{"formula": "ZnHg2CdTeS3", "sg": "No. 8", "xc": "MS2", "remark": "doubtful: it includes the strain energy of another functional's geometry", "E_mix (ref. CdHg2ZnTe4 and CdHg2ZnS4, both Cm) [meV/atom]": 54.72}